First-principles data

ScCr2Te4 (space group C2/m, monoclinic) | DFT-PBE | density: 5.90 g/cm3 | formation energy with respect to competing phases: 46 meV per atom | E_coh: 3.66 eV per atom | N(E_F): 0.46 per eV per atom
LiTlCl2 (space group I4/mcm) | r2SCAN+rVV10 | density: 5.00 g/cm3 | formation energy with respect to competing phases: 40 meV per atom | E_coh: 3.28 eV per atom
pyrite-type SiN2 | DFT-r2SCAN | density: 4.26 g/cm3 | formation energy with respect to competing phases: 375 meV per atom | E_coh: 5.37 eV per atom
LiGd2Al (space group Fm-3m) | DFT-r2SCAN | density: 5.76 g/cm3 | formation energy with respect to competing phases: 35 meV per atom | E_coh: 3.53 eV per atom | N(E_F): 0.66 per eV per atom
Ca2Ag9Al8 (space group R-3m, rhombohedral) | DFT-r2SCAN | density: 6.04 g/cm3 | E_coh: 3.26 eV per atom | N(E_F): 0.36 per eV per atom
Li2Fe2(PO4)(P2O7) (space group Amm2, orthorhombic) | r2SCAN+U | density: 3.34 g/cm3 | formation energy with respect to competing phases: 33 meV per atom
La2Ni2I (space group P-6m2) | DFT-r2SCAN | density: 6.64 g/cm3 | E_coh: 4.46 eV per atom | N(E_F): 0.89 per eV per atom
U2GeN2 (space group I4/mmm, tetragonal) | DFT-r2SCAN | density: 10.97 g/cm3 | formation energy with respect to competing phases: 2 meV per atom | E_coh: 6.16 eV per atom | N(E_F): 0.70 per eV per atom
HfPdGa (space group P-62c, hexagonal) | DFT-PBE | density: 11.27 g/cm3 | formation energy with respect to competing phases: -51 meV per atom | E_coh: 4.96 eV per atom | N(E_F): 0.38 per eV per atom
MgTiSiO5 (space group C2/c) | r2SCAN+U | density: 3.34 g/cm3
ZrNbN (space group P4/nmm, tetragonal) | DFT-r2SCAN | density: 7.58 g/cm3 | E_coh: 6.90 eV per atom | N(E_F): 0.46 per eV per atom
V4CN3 (space group P6_3/mmc, hexagonal) | DFT-r2SCAN | density: 6.22 g/cm3 | formation energy with respect to competing phases: 67 meV per atom | E_coh: 6.18 eV per atom | N(E_F): 0.36 per eV per atom
rocksalt silver fluoride (space group Fm-3m, cubic) | DFT-r2SCAN | density: 7.07 g/cm3 | E_coh: 3.01 eV per atom; vs expt.: density = 7.076 g/cm³ (293 K), cohesive energy = 571 kJ/mol (heats of formation)
CuCrSe2 (space group R3m) | DFT-r2SCAN | density: 5.95 g/cm3 | formation energy with respect to competing phases: 37 meV per atom | E_coh: 3.69 eV per atom
Ta2NbBr7 (space group I4/mmm) | r2SCAN+D4 | density: 5.81 g/cm3 | formation energy with respect to competing phases: 36 meV per atom
Sc6Rh16Si7 (space group Fm-3m, cubic) | DFT-r2SCAN | density: 8.25 g/cm3 | formation energy with respect to competing phases: 28 meV per atom | E_coh: 5.98 eV per atom | N(E_F): 0.60 per eV per atom
BaHgO2 (space group P-6m2, hexagonal) | DFT-r2SCAN | density: 6.56 g/cm3 | formation energy with respect to competing phases: 25 meV per atom | E_coh: 3.80 eV per atom
Cu2PdCl6 (space group P-31m, trigonal) | DFT-r2SCAN | density: 4.27 g/cm3 | formation energy with respect to competing phases: 87 meV per atom | E_coh: 2.82 eV per atom | N(E_F): 0.28 per eV per atom
Li3Sc2Zr2S8 (space group P-3m1, trigonal) | DFT-r2SCAN | density: 3.20 g/cm3 | formation energy with respect to competing phases: 10 meV per atom | E_coh: 5.10 eV per atom | N(E_F): 0.22 per eV per atom
Cs2LiAuF6 (space group P4/mmm, tetragonal) | DFT-r2SCAN | density: 5.62 g/cm3 | formation energy with respect to competing phases: 106 meV per atom | E_coh: 3.44 eV per atom
stannite copper manganese tin sulfide (space group I-42m, tetragonal) | DFT-r2SCAN | density: 4.38 g/cm3 | formation energy with respect to competing phases: 7 meV per atom | E_coh: 3.87 eV per atom; vs expt.: density = 4.38 g/cm³ (tetragonal)
Ba7CaYFe (space group P-3m1, trigonal) | DFT-r2SCAN | density: 3.52 g/cm3 | E_coh: 2.49 eV per atom
RbNiAlF7 (space group P4mm, tetragonal) | DFT-r2SCAN | density: 3.78 g/cm3 | E_coh: 4.46 eV per atom | N(E_F): 0.07 per eV per atom
CdCr3O6 (space group R3, rhombohedral) | DFT-r2SCAN | density: 5.89 g/cm3 | formation energy with respect to competing phases: 73 meV per atom | E_coh: 4.93 eV per atom
Lu2SbO3Br3 (space group C2/m, monoclinic) | r2SCAN+D4 | density: 6.99 g/cm3 | formation energy with respect to competing phases: 35 meV per atom
Fe9NbO16 (space group P2_1, monoclinic) | r2SCAN+U | density: 4.73 g/cm3 | formation energy with respect to competing phases: 78 meV per atom
KZrH5 (space group P4/n, tetragonal), no spin | DFT-PBE | density: 2.88 g/cm3 | E_coh: 2.95 eV per atom
sulvanite-type copper vanadium selenide | DFT-PBE | density: 5.42 g/cm3 | E_coh: 3.62 eV per atom | N(E_F): 0.30 per eV per atom
CsFe2O3Cl (space group P6_322, hexagonal) | DFT-PBE | density: 3.31 g/cm3 | formation energy with respect to competing phases: 92 meV per atom | E_coh: 4.44 eV per atom
K2Ge4Se4S5 (space group P1, triclinic) | DFT-r2SCAN | density: 3.45 g/cm3 | formation energy with respect to competing phases: 54 meV per atom | E_coh: 3.41 eV per atom
MnTaO3F (space group Cc) | r2SCAN+U | density: 6.87 g/cm3 | formation energy with respect to competing phases: 34 meV per atom
Hf6CoBe2 (space group Immm) | DFT-r2SCAN | density: 11.69 g/cm3 | formation energy with respect to competing phases: 307 meV per atom | E_coh: 5.46 eV per atom | N(E_F): 0.91 per eV per atom